In₂PSb (P3m1, no. 156), (112̄0) slab, 8.7 Å thick layer by DFT-r2SCAN (remark: doubtful: it includes the strain energy of another functional's geometry) -> specific surface energy 0.4 J m-2